Q: What does r²SCAN give for Ta_Nb in BiNb2Pd9 (P4/mmm) (substitution level 1/4)?
A: The substitution energy is -0.19 eV.

Task: estimate the optB86b-vdW result for Bi_Cd (site 5 of 7) in Cd7Se6Te (R3m) (substitution level 1/21) (remark: doubtful: it includes the strain energy of another functional's geometry).
Answer: substitution energy 1.72 eV

Task: estimate the mBEEF result for Se_Te (next to 6 Te) in PbTe3 (P4/nmm) (substitution level 1/24) (remark: doubtful: it includes the strain energy of another functional's geometry).
Answer: substitution energy 0.27 eV

Task: estimate the PET-OMat-S+D3(BJ) (machine-learned potential) result for Nb_Si in CdI2-type S2Si (P-3m1) (substitution level 1/9).
Answer: substitution energy 0.15 eV

Q: What does GGA-PBEsol give for Zn_Sn in O8SiSn6 (I-4m2) (substitution level 1/12)?
A: The substitution energy is 0.72 eV.

Task: estimate the r2SCAN+SOC result for Ba substituting for La in LaY2AlC (P2/m) (1 in 6) (remark: doubtful: it includes the strain energy of another functional's geometry).
Answer: substitution energy 1.84 eV

Q: What does optB86b-vdW give for Sb_Ge in GeMgSr (Pnma) (substitution level 1/8) (remark: doubtful: it includes the strain energy of another functional's geometry)?
A: The substitution energy is -0.35 eV.

Task: estimate the SOGGA result for Si_Ga in Cu2GaInTe4 (I-42m) (substitution level 1/4) (remark: doubtful: it includes the strain energy of another functional's geometry).
Answer: substitution energy 1.31 eV

Task: estimate the r²SCAN result for As_Te in MnPd2Te4 (I41/amd) (substitution level 1/16) (remark: doubtful).
Answer: substitution energy 0.41 eV

Task: estimate the GGA-PBEsol result for Pb substituting for Cu in chalcopyrite CuGaTe2 (I-42d) (under +2% of biaxial strain in the (001) plane, 1 in 8) (remark: doubtful).
Answer: substitution energy 1.47 eV

Q: What does mBEEF give for As_N (next to 3 Be and 1 P) in Be2N3P (Cmc21) (substitution level 1/18) (remark: doubtful: it includes the strain energy of another functional's geometry)?
A: The substitution energy is 6.76 eV.

Task: estimate the GGA-PBEsol result for Mn substituting for Co in Ta2CoSi2 (C2/m) (1 in 6).
Answer: substitution energy 0.64 eV

Q: What does SCAN+rVV10 give for Bi_Pt (site 3 of 4) in Pt4S7Se3Sn (P3m1) (substitution level 1/12)?
A: The substitution energy is 1.96 eV.

Task: estimate the PET-OMAD-S (machine-learned potential) result for Ag substituting for Zn in CaMgZn2Al2 (P-3m1) (1 in 12).
Answer: substitution energy -0.19 eV

Task: estimate the SevenNet-0 (machine-learned potential) result for Rh_Ir in CrIrTi2 (Fm-3m) (substitution level 1/8).
Answer: substitution energy 0.53 eV

Q: What does HSE give for Al substituting for Ni in 2H-BaNiO3 (P63/mmc) (1 in 6)?
A: The substitution energy is -3.36 eV.

Task: estimate the r²SCAN result for Si substituting for Ge in chalcopyrite CdGeAs2 (I-42d) (1 in 8).
Answer: substitution energy -0.21 eV

Task: estimate the GGA-PBEsol result for Pt substituting for Ru in Ru2Cl5I (Amm2) (1 in 8) (remark: doubtful: it includes the strain energy of another functional's geometry).
Answer: substitution energy 0.65 eV

Task: estimate the MACE-MPA-0 (machine-learned potential) result for H_O (4-fold site) in orthorhombic LaO3Ti (substitution level 1/24).
Answer: substitution energy 5.03 eV

Q: What does PET-MAD-S 1.6+D3(BJ) (machine-learned potential) give for Cd_In (site 2 of 2) in AlIn3Sb4 (I-42m) (substitution level 1/12)?
A: The substitution energy is 0.42 eV.

Q: What does GGA-PBEsol give for P substituting for N (site 4 of 4) in Ta7NbN8 (C2) (1 in 24)?
A: The substitution energy is 3.05 eV.

Q: What does LDA give for Zn_Ag (6-fold site) in Ag2BaBi2 (P-1) (substitution level 1/12) (remark: doubtful: it includes the strain energy of another functional's geometry)?
A: The substitution energy is -0.11 eV.

Q: What does MS1 give for Si_P (site 1 of 3) in AsIn7N3P3 (Cm) (substitution level 1/6) (remark: doubtful: it includes the strain energy of another functional's geometry)?
A: The substitution energy is 1.78 eV.

Q: What does LDA give for Pb_Tl (next to 3 S) in ClSTl3 (C2/m) (substitution level 1/18) (remark: doubtful: it includes the strain energy of another functional's geometry)?
A: The substitution energy is 0.08 eV.

Task: estimate the r2SCAN+SOC result for P substituting for N (4-fold site) in Hf4N5 (I4/m) (1 in 20) (remark: doubtful: it includes the strain energy of another functional's geometry).
Answer: substitution energy 2.44 eV

Q: What does vdW-DF3-opt1 give for Ba substituting for La in LaIn2Sn (P4/mmm) (1 in 8) (remark: doubtful: it includes the strain energy of another functional's geometry)?
A: The substitution energy is 0.84 eV.

Task: estimate the MACE-MPA-0 (machine-learned potential) result for Gd substituting for La in La2AuIn8 (P4/mmm) (1 in 8).
Answer: substitution energy 0.37 eV

Task: estimate the HSE result for Au substituting for Co (site 1 of 4) in Co4Si5 (P21/m) (1 in 16).
Answer: substitution energy 1.23 eV

Q: What does AM05 give for As_P (site 2 of 6) in B2GaP3 (Cm) (substitution level 1/12) (remark: doubtful: it includes the strain energy of another functional's geometry)?
A: The substitution energy is 0.58 eV.

Q: What does HSE give for Sn_Si in MgRhRuSi (F-43m) (substitution level 1/8)?
A: The substitution energy is 1.17 eV.

Task: estimate the LAK result for In_Zn in O3SiZn (R3m) (substitution level 1/7) (remark: doubtful: it includes the strain energy of another functional's geometry).
Answer: substitution energy 1.69 eV

Task: estimate the PET-OMat-S (machine-learned potential) result for Sn_Ga in Ba2Ga3Mg6 (P31m) (substitution level 1/9).
Answer: substitution energy -0.57 eV